DFT results

missing oxygen atom in amorphous In-Sn oxide with an In-to-Sn atomic ratio of 5:1; HSE06 (relaxed in HSE06) (remark: a learned potential made the glass; probably too shallow; leaves out levels buried in the valence band; some of its traps are shallow in r2SCAN, and may ionise in a larger cell); std. dev. over sites of the occupied defect KS level, charge 0: 0.17 eV
O vacancy in amorphous In2O3 (in cells of 150 atoms); DD-PBE0 (remark: a learned potential made the glass; leaves out levels buried in the valence band; some of its traps are shallow in r2SCAN, and may ionise in a larger cell); std. dev. over sites of the occupied defect KS level, charge 0: 0.35 eV
interstitial H in amorphous In-Ge-O with an In/Ge atomic ratio of 5/1; HISS (remark: a learned potential made the glass; not checked against measurements; leaves out levels buried in the valence band; some of its traps are shallow in r2SCAN, and may ionise in a larger cell); σ across sites of the filled Kohn–Sham defect level (charge -1), hydroxyl with a trapped electron pair: 0.36 eV